Simulation summary

Compound  System  Functional  Result
reactant-side complex (gas-phase oxidative addition, CoCl<sub>2</sub> + H<sub>2</sub>O → CoH(OH)Cl<sub>2</sub>)  total spin 3/2  ωB97X-D3(BJ)  entropy minus the summed entropies of the isolated reactants, all at 1 bar and 298 K -107.9 J/(mol K); Hirshfeld fragment charge (first reactant) -0.23 e; N<sub>α</sub> − N<sub>β</sub> on the first reactant fragment 2.95
pre-reaction complex of the gas-phase ligand exchange SiHCl(CH<sub>3</sub>)<sub>2</sub> + AlH<sub>3</sub> → SiH<sub>2</sub>ClCH<sub>3</sub> + AlH<sub>2</sub>(CH<sub>3</sub>)  multiplicity = 1  ωB97X-D3(BJ)  entropy minus the summed entropies of the isolated reactants, all at 1 bar and 298 K -132.5 J/(mol K); length of the additional Cl-Al bond between the two reactants 2.49 angstrom; bond order (Mayer) of the additional Cl···Al bonding interaction between the reactants 0.37; Hirshfeld fragment charge (first reactant) 0.26 e
reactant complex of the gas-phase abstraction Ir(acac)3 + H → Ir(CH3C(O)CHC(CH2)O)(acac)2 + H2  doublet; acac: acetylacetonate  ωB97X-D3(BJ)  entropy minus the summed entropies of the isolated reactants, all at 1 bar and 298 K -61.2 J/(mol K); Hirshfeld fragment charge (first reactant) 0.00 e; N<sub>α</sub> − N<sub>β</sub> on the first reactant fragment 0.04
reactant-side complex (gas-phase oxidative addition, NiCl<sub>2</sub> + GeH<sub>4</sub> → NiH(GeH<sub>3</sub>)Cl<sub>2</sub>)  triplet state  ωB97X-D3(BJ)  entropy minus the summed entropies of the isolated reactants, all at 1 bar and 298 K -101.8 J/(mol K); Hirshfeld fragment charge (first reactant) -0.20 e; N<sub>α</sub> − N<sub>β</sub> on the first reactant fragment 1.92